Calculations on TlPb2BrF4 in P4/mmm with r2SCAN shifted to the HSE06 gap with spin–orbit coupling yield a long-wavelength refractive index of 2.00, an optical permittivity ε_opt of 4.01, an index of refraction n for 589 nm light of 2.08, a static electronic birefringence of 0.063, a Δn at 589 nm of 0.076 and an Abbe number of 18.
Calculations on SnBi3K3O8 in R-3m with r2SCAN shifted to the HSE06 gap yield a long-wavelength refractive index of 2.11, an optical permittivity ε_opt of 4.47, an index of refraction n for 589 nm light of 2.21, a static electronic birefringence of 0.203, a Δn at 589 nm of 0.227 and a direct absorption onset at α = 1 μm⁻¹ of 3.39 eV.